Hf2Zr2NbS10 (P3m1), I substituting for S (site 4 of 10), 1 in 30 by PET-OMat-S (machine-learned potential) (remark: doubtful: it includes the strain energy of another functional's geometry) → energy of substitution 0.49 eV
rhombohedral TaWS4 (R3m, rhombohedral), Bi atom occupying a S lattice site (site 4 of 4), 1 out of 16 by r2SCAN+SOC (remark: doubtful: it includes the strain energy of another functional's geometry) → energy of substitution 2.31 eV
hexagonal TaNb2AlB8 (P6/mmm, hexagonal), S atom occupying a B lattice site (site 2 of 2), 1 out of 32 by HSE06 → energy of substitution 4.24 eV
orthorhombic MgCuO2 (Cmme, orthorhombic), Au atom occupying a Cu lattice site, 1 out of 8 by BEEF-vdW (remark: doubtful: it includes the strain energy of another functional's geometry) → energy of substitution 2.22 eV